First-principles data

compound; symmetry; system; theory; average DOS within approximately ±0.4 eV of the Fermi level [states/eV per atom]
Au4Ag3Bi; Pmma; Li substituting for Au (site 1 of 2), 1 in 16; HSE06 hybrid DFT; 0.234
tetragonal ZnIrMg₄; I4/m; -; DFT (PBEsol); 0.430